Computed values

crystal, space group, case, theory, remark, top optical phonon [cm-1]
Ti2Pd2GeSi, #160, +1.2% equibiaxial strain in (0001), DFT-PBEsol, without LO-TO splitting, 318
PdSe2F, C2221, +3% uniaxial strain along [100], MACE-MPA-0 (machine-learned potential), without LO-TO splitting, 296
BeHg2ZnTe4, R3m, -, MACE-MPA-0 (machine-learned potential), without LO-TO splitting, 459
SrCuYSe3, #11, -, PET-OMAD-S+D3(BJ) (machine-learned potential), without LO-TO splitting, 221